Simulation summary

formula	case	theory	remark	result
(0001)-oriented wurtzite-type ZnO between W-terminated WN(0001) electrodes at zero bias	8 cation planes thick, NiAs-type WN strained to fit the film, single domain	r2SCAN+rVV10	not checked against measurements	bulk value of the average out-of-plane cation–anion polar shift 0.63 Å
V_O near the SiO2/Al0.25Ga0.75N interface on the polar faces of Al0.25Ga0.75N	depth 1.8 Å in a-SiO2 from interface 2 (N-face Al0.25Ga0.75N (000-1) against SiO2), site coordinated by 1 Ga and 1 Si	HISS	one site in one model; the defect moves or rebonds away from this site; not converged with the cell's size; the same calculation in HSE06 missed its lab check	Fermi level position above the Al0.25Ga0.75N VBM where the stable charge state changes between +2 and 0 2.60 eV
gas-phase reaction Mo(CH3O)F5 + CH3OH → Mo(CH3O)2F4 + HF	-	transition-state theory with Eckart tunneling on ωB97M-V//ωB97X-D3(BJ)	this method missed its lab check on rates	log10 k at 100 °C (high-pressure limit, k in cm³ molecule⁻¹ s⁻¹) -21.3; log10 k at 200 °C (high-pressure limit, k in cm³ molecule⁻¹ s⁻¹) -20.1; log10 k at 300 °C (high-pressure limit, k in cm³ molecule⁻¹ s⁻¹) -19.3; log10 k at 400 °C (high-pressure limit, k in cm³ molecule⁻¹ s⁻¹) -18.7
gaseous CF3I	name: trifluoroiodomethane	binary-encounter-Bethe (BEB) theory on Hartree-Fock orbitals with an ωB97M-V threshold	this method missed its lab check	σ_max (total electron-impact ionization) 8.66 Å²